First-principles data

hexagonal InGaO3, Ga_In + In_Ga antisite pair, charge: 0; r²SCAN; swap energy ΔE_swap for two nearby atoms 0.90 eV
ordered MgTe0.2Se0.8 in I-4m2, no. 119, Mg_Te + Te_Mg antisite pair, charge: 0; r2SCAN+rVV10 (remark: ends as another defect, in which an exchanged atom lies far from the site that it was given); swap energy ΔE_swap for two nearby atoms 5.22 eV
KLi2As in Pmmn, no. 59, K_Li + Li_K antisite pair, charge: 0; r²SCAN (remark: ends as another defect, in which an exchanged atom lies far from the site that it was given); swap energy ΔE_swap for two nearby atoms 1.27 eV
La6Ge2PS3 in C2/m, no. 12, Ge_La + La_Ge antisite pair, charge: 0; r2SCAN+rVV10; swap energy ΔE_swap for two nearby atoms 7.25 eV
BaV13O18 in P1, Ba and V on each other's sites, charge: 0; r2SCAN+U (remark: ends as another defect, in which an exchanged atom lies far from the site that it was given); swap energy ΔE_swap for two nearby atoms 7.13 eV
L12 VIr3, Ir–V antisite pair, charge: 0; r²SCAN; swap energy ΔE_swap for two nearby atoms 2.17 eV
Gd2RuO6 in C2/c, no. 15, Gd_Ru + Ru_Gd antisite pair, charge: 0; r²SCAN; swap energy ΔE_swap for two nearby atoms 2.65 eV
β-Nb2C, C_Nb + Nb_C antisite pair, charge: 0; r²SCAN (remark: ends as another defect, in which an exchanged atom lies far from the site that it was given); swap energy ΔE_swap for two nearby atoms 11.01 eV
Ca2PdGe3 in P6/mmm, Ge and Pd on each other's sites, charge: 0; r²SCAN; swap energy ΔE_swap for two nearby atoms 0.95 eV
Bi2O2Se in I4/mmm, no. 139, O_Se + Se_O antisite pair, charge: 0; r²SCAN; swap energy ΔE_swap for two nearby atoms 3.45 eV
D019 Mg0.25Cd0.75, Cd_Mg + Mg_Cd antisite pair, charge: 0; r²SCAN; swap energy ΔE_swap for two nearby atoms 0.24 eV
A15 Mo3Ga in Pm-3n, Ga and Mo on each other's sites, charge: 0; r²SCAN; swap energy ΔE_swap for two nearby atoms 2.64 eV
FeB-type ZrGe, Ge_Zr + Zr_Ge antisite pair, charge: 0; r²SCAN; swap energy ΔE_swap for two nearby atoms 4.94 eV
AlB2-type MnB2 in P6/mmm, B and Mn on each other's sites, charge: 0; r²SCAN (remark: ends as another defect, in which an exchanged atom lies far from the site that it was given); swap energy ΔE_swap for two nearby atoms 6.02 eV
alpha-B2O3 in P3121, B and O on each other's sites, charge: 0; r²SCAN (remark: ends as another defect, in which an exchanged atom lies far from the site that it was given); swap energy ΔE_swap for two nearby atoms 8.30 eV
Ni3S4 in Fd-3m, Ni and S on each other's sites, charge: 0; r²SCAN; swap energy ΔE_swap for two nearby atoms 3.47 eV
clinoenstatite (MgSiO3) in P21/c, Mg and Si on each other's sites, charge: 0; r²SCAN; swap energy ΔE_swap for two nearby atoms 3.14 eV
CaZn2Si2O7·H2O in Aea2, Ca and Zn on each other's sites, charge: 0; r²SCAN; swap energy ΔE_swap for two nearby atoms 2.09 eV
BiNi2BP2O10 in P2_1/m, no. 11, Bi_Ni + Ni_Bi antisite pair, charge: 0; r2SCAN+U; swap energy ΔE_swap for two nearby atoms 2.07 eV
TiSn7O16 in Immm, Sn and Ti on each other's sites, charge: 0; r²SCAN; swap energy ΔE_swap for two nearby atoms -0.05 eV
cubic perovskite BaFeO3, Ba_Fe + Fe_Ba antisite pair, charge: 0; r2SCAN+U (remark: ends as another defect, in which an exchanged atom lies far from the site that it was given); swap energy ΔE_swap for two nearby atoms 5.63 eV
wurtzite-kesterite Ag2ZnSiS4, Ag_Zn + Zn_Ag antisite pair, charge: 0; r²SCAN; swap energy ΔE_swap for two nearby atoms 0.52 eV
alpha-Si3N4, N_Si + Si_N antisite pair, charge: 0; r²SCAN (remark: ends as another defect, in which an exchanged atom lies far from the site that it was given); swap energy ΔE_swap for two nearby atoms 10.47 eV
AgCrS2 in R3m, no. 160, Ag_Cr + Cr_Ag antisite pair, charge: 0; r²SCAN (remark: ends as another defect, in which an exchanged atom lies far from the site that it was given); swap energy ΔE_swap for two nearby atoms 2.64 eV